Computed values

## PtPdCo6Si4 in Pm
HSE results
computed energy band gap: 0.00 eV

## cubic Ca3GeO5 in P-43m, #215
vdW-DF2 results
computed energy band gap: 2.26 eV